Simulation summary

α-cristobalite SiO2 [P41212], (112) surface
functional: DFT-r2SCAN
surface energy: 1.71 J m⁻²
lab value: SiO2 (phase not stated): mean surface energy = 0.307 J/m² (silica)

(100)-oriented rock-salt hafnium nitride surface [No. 225]
functional: DFT-r2SCAN
surface energy: 1.67 J m⁻²